Calculated properties

- intermetallic Pd₃Zn [P6₃/mmc, no. 194], (0001) face, 4.5 Å film: GGA-PBE surface energy 1.24 J/m2